The (11-20) surface of beta-molybdenum disilicide was studied in r²SCAN, where its surface energy equals 2.18 J/m².
Within r²SCAN, Fe5Ni7 in C2/m is found to have a shear modulus of 67 GPa and a Young's modulus of 179 GPa.
The (111) surface of lithium lanthanum copper oxide (LiLa4CuO8) in Cmmm, #65 was studied in r²SCAN, where its surface energy equals 1.13 J/m².
Within r2SCAN+rVV10, the (001) surface of potassium lithium telluride (KLiTe) in P4/nmm, #129 is found to have an ionization energy of 3.31 eV.
sodium metaborate in R-3c, #167 was studied in r²SCAN, where its magnetic moment equals 0.00 μB per atom.
Within r²SCAN, the (010) surface of RbCd(SCN)3 in P2_1/c, #14 is found to have a surface energy of 0.14 J/m².
Within r2SCAN+rVV10, Nb2O2(Se2O5)(SeO3)2 in P1, #1 is found to have a density of 4.42 g/cm³, an energy above competing phases of -14 meV/atom and a cohesive energy of 4.80 eV/atom.
Within r²SCAN, the (110) surface of Hf4CN in I4_1md, #109 is found to have a surface energy of 2.56 J/m².
Ti3AsN in Cmcm, #63 (gap: HSE06, wavelength: 365, period: 100, width: 30, height: 150) was studied in an index that was given by hand (remark: with an index that was given by hand), where its wire-grid extinction ratio at 365 nm equals 22.1 dB, its wire-grid transmittance at 365 nm equals 66 %, its film's refractive index n at 365 nm equals 2.52 and its film's extinction coefficient k at 365 nm equals 1.82.
Within r²SCAN, hafnium titanium carbide (HfTi5C3) in C2/m, #12 is found to have a volume of 13.7 Å³ per atom.
Within r2SCAN+rVV10, the (112) surface of intermetallic SrPtIn in Pnma, #62 is found to have a work function of 3.33 eV.
Within r²SCAN, lanthanum bismuth telluride (La3BiTe2) in Cmmm, #65 is found to have a width of the hyperbolic range of photon energy of 0.00 eV, a chroma C* of 3, a lightness L* of 58, a redness a* of 1, a yellowness b* of -2 and a least plasma energy over polarisations of 3.54 eV.
Within r2SCANh, yttrium bismuth oxide (YBiO4) in P2_1/c, #14 is found to have a volume of 13.3 Å³ per atom.
orthorhombic calcium titanate in Pnma, #62 was studied in r²SCAN, where its lattice thermal conductivity in its best direction at 300 K by the Boltzmann equation in r2SCAN equals 3.38 W/(m K).
The (110) surface of chalcopyrite zinc silicon arsenide was studied in r²SCAN, where its surface energy equals 0.77 J/m².
scandium indium nitride (Sc2InN) in P6_3/mmc, #194 was studied in phonons alone in r2SCAN, at 300 K, where its mean free path of electrons at 300 K in r2SCAN, with any correction for spin-orbit coupling equals 6.6 nm and its phonon-limited resistivity at 300 K equals 21.63 μΩ cm.
MoTeSe in P6_3mc, #186 was studied in a photodiode's simulation (drift-diffusion, with HSE06's gap and carriers and r2SCAN+rVV10's spectrum), where its bandwidth-efficiency product equals 0.00 GHz and its quantum efficiency at 850 nm equals 0.00 %.
rubidium sodium tantalum oxide (RbNaTa2O6) in Fm-3m, #225 was studied in r2SCAN+rVV10, where its density equals 7.44 g/cm³, its energy above competing phases equals 26 meV/atom and its cohesive energy equals 6.44 eV/atom.
Bi3SbTe6 in R3m was studied in HSE, where its magnetic moment equals 0.00 μB per atom.
kesterite-type copper zinc silicon sulfide was studied in HSE, where its birefringence at 248 nm on HSE06's bands equals 0.008 and its refractive index at 248 nm on HSE06's bands equals 3.10.
Within r²SCAN, silver magnesium indium selenide (AgMgInSe3) in Cm, #8 is found to have a magnetic moment of 0.00 μB per atom.
Within r²SCAN, the (110) surface of intermetallic Ca3Mg4In4 in Immm, #71 is found to have a surface energy of 0.76 J/m².
Within r2SCAN+rVV10, the (021) surface of LaSnBi in Cmcm is found to have a surface energy of 0.91 J/m².
Within Boltzmann equation in r2SCAN, magnesium metaphosphate in C2/c, #15 is found to have a share of the lattice thermal conductivity that is tunnelling between modes at 300 K by the Boltzmann equation in r2SCAN of 4.93 %, a ratio of the best direction's lattice thermal conductivity to the worst's at 300 K by the Boltzmann equation in r2SCAN of 2.69, a lattice thermal conductivity in its worst direction at 300 K by the Boltzmann equation in r2SCAN of 4.93 W/(m K), a mean width of the phonons, as a share of their frequency, at 300 K by the Boltzmann equation in r2SCAN of 1.32 % and a mean lattice thermal conductivity in r2SCAN at 300 K of 7.9 W/(m K).